compound, case, functional, remark, result
underdense amorphous InGaZnO4 of density 5.24 g/cm³, "O atom (bonded to 1 In, 1 Ga and 1 Zn at 1.92 to 2.17 Å), quenched sample no. 2, free of defects", r2SCAN with semicore states, such values missed their lab check; a learned potential made the glass, C_Q(¹⁷O) 3.71 MHz
amorphous SiO2 with 4.1 F per nm², "C atom (in C3H6O; bonded to 3 H and C; C-C 1.52 Å) of reacted acetone (inserted into a surface Si-O bond), coverage 0.69 per nm²", r2SCAN on r2SCAN+rVV10 geometries, "one small patch, and a learned potential made the glass; the surface is metastable, as it has a lower form; other products may be lower", initial-state Bader charge of C (no core hole) 0.04 e; Bader charge of C with the core hole (hole charge included) -1.13 e; extra electrons in the adsorbate's Bader volumes with the core hole relative to the ground state (overestimate of charge transfer) 0.15